Computed values

## HfTeSe, two-dimensional (2D) nanosheet
CHGNet 0.3.0 (machine-learned potential) results
remark: doubtful: the cell and its end members may not have kept one structure
alloy formation energy referenced to the corresponding HfSe2 and HfTe2 sheets: -0.016 meV per atom